Calculated properties

tetragonal LaNi4As2 (lanthanum nickel arsenide) (P42/mnm) by r2SCAN (remark: the magnetic order is undecided) => net spin moment 0.08 μB/atom
ThAsTe (P4/nmm) by r²SCAN+rVV10 => net spin moment 0.00 μB/atom
beta-LiErO2 by r2SCAN (remark: 4f moments left out) => net spin moment 0.00 μB/atom
Cu6MnTaS8 (F-43m) by r2SCAN => net spin moment 0.00 μB/atom
rhombohedral CaPbTe2 (calcium lead telluride) (R-3m) by r²SCAN+rVV10 => net spin moment 0.00 μB/atom
cubic Fe3Co4Ge (iron cobalt germanide) (Im-3m) by r2SCAN => net spin moment 1.96 μB/atom
orthorhombic Ga2AlN3 (gallium aluminum nitride) (Cmc21) by r²SCAN+rVV10 => net spin moment 0.00 μB/atom
rhombohedral Ge5Te6 (R-3m) by PBEsol => net spin moment 0.00 μB/atom
monoclinic Cu2CdSiSeS3 (Cm) by HSE06 => net spin moment 0.00 μB/atom
monoclinic ZrVO4 (zirconium vanadium oxide) (P2/c) by r2SCAN (remark: the magnetic order is undecided) => net spin moment 0.17 μB/atom
orthorhombic LaFeO3 by r2SCAN => net spin moment 0.00 μB/atom; vs experimental value: saturation moment per atom = 0.0088 μB (orthorhombic perovskite, single crystal, in a saturating field, weak ferromagnetic moment of canted antiferromagnet)
tetragonal W-Ni compound WNi8 (I4/mmm) by r²SCAN+rVV10 => net spin moment 0.18 μB/atom
monoclinic Li-Ni compound LiNi5 (C2/m) by r2SCAN => net spin moment 0.53 μB/atom
trigonal Ba-In-Sn compound BaInSn (P3m1) by r2SCAN => net spin moment 0.00 μB/atom
HfZnAl2 (P4/mmm) by r2SCAN => net spin moment 0.00 μB/atom
orthorhombic ScTeSe (Cmcm) by r²SCAN+rVV10 => net spin moment 0.00 μB/atom
spinel HgAl2S4 by r²SCAN+rVV10 => net spin moment 0.00 μB/atom
cubic Pd3Pb2P (palladium lead phosphide) (P4132) by r2SCAN => net spin moment 0.00 μB/atom
tetragonal BaCdAsF (P4/nmm) by HSE06 => net spin moment 0.00 μB/atom
orthorhombic TlTaSe3 (thallium tantalum selenide) (Pnma) by r²SCAN+rVV10 => net spin moment 0.00 μB/atom
rhombohedral LiLaSe2 (lithium lanthanum selenide) (R-3m) by r2SCAN => net spin moment 0.00 μB/atom
tetragonal CaMnSi (calcium manganese silicide) (P4/nmm) by r2SCAN => net spin moment 0.00 μB/atom
monoclinic Rb5Bi2Sb2 (rubidium bismuth antimonide) (C2/m) by r²SCAN+rVV10 => net spin moment 0.00 μB/atom
orthorhombic Ba-Ag-Zn compound Ba3Ag3Zn (Cmcm) by r2SCAN => net spin moment 0.00 μB/atom